Simulation summary

Sc2Mn2FeCo3C2 (space group #69)
functional: PBEsol
electronic density of states near the Fermi level (within about 0.4 eV): 0.822 states/eV per atom
degree of spin polarisation around E_F: -39.13 %
largest atomic spin magnetic moment: 1.413 Bohr magnetons
orbital magnetic moment of the most magnetic element: 0.033 Bohr magnetons
ScMnCo2C–ScMnFe2C mixing energy (P4/mmm endmembers as reference): -3.110 meV per atom
VRH shear modulus G: 103.4 GPa

Mg2YGa4 (001) (space group #15), 8.7 Å slab
functional: PBEsol
mean NN distance: 2.625 Å
extent of the slab's atomic coordinates along the surface normal: 7.643 Å
minimum nearest-neighbour distance: 2.438 Å

WMoS3Se (space group #164)
functional: HSE12s
computed largest gap near E_F: 0.978 eV
computed electronic gap between occupied and empty levels: 0.978 eV

wolframite-type NiMoO4 (space group #13), palladium substituting for nickel, 1 in every 4 substituted
functional: r2SCAN
a-axis lattice constant: 4.596 Å
cell parameter along the b axis: 5.707 Å
unit-cell edge length c: 4.902 Å
atomic volume change ΔΩ/Ω_0: 2.007 %

Sr3Zn11 (space group C2/m), neutral O interstitial, 28-atom cell, Sr-rich
functional: TM
remark: doubtful: it includes the strain energy of another functional's geometry
E_f: -3.40 eV

KNaLaNbO5 (space group #129), germanium substituting for niobium, 1 in every 4 substituted
functional: CAM-B3LYP
computed largest gap near E_F: 3.928 eV
computed electronic gap between occupied and empty levels: 3.820 eV
net μ_spin per cell: 1 Bohr magnetons
largest atomic spin magnetic moment: 0.243 Bohr magnetons

Mg2Cd2ZnS5 (space group #44)
functional: PBEsol
effective mass of electrons: 0.19 m_e

YZnGeN3 (space group #9), neutral vacant nitrogen site (next to 1 Ge, 2 Y and 1 Zn), cell size N_atoms = 36
functional: HSE06
computed largest gap near E_F: 1.435 eV
computed electronic gap between occupied and empty levels: 0.871 eV
net μ_spin per cell: 1 Bohr magnetons
largest atomic spin magnetic moment: 0.064 Bohr magnetons

Sc4CBi2 (space group I4/mmm)
functional: HSE06
electronic density of states near the Fermi level (within about 0.4 eV): 0.616 states/eV per atom

Ge6SiC (010) (space group #8), 3.8 Å slab
functional: r2SCAN
mean NN distance: 2.125 Å
extent of the slab's atomic coordinates along the surface normal: 3.228 Å
minimum nearest-neighbour distance: 1.776 Å

Li2Sc2Ti3RuO12 (space group #1)
functional: SevenNet-l3i5 (machine-learned potential)
mean atomic volume: 10.5 Å^3/atom

RuCuAl4 (space group #123)
functional: PET-OMAD-S (machine-learned potential)
lowest optical phonon frequency at Γ (imaginary shown as negative): 129.7 cm-1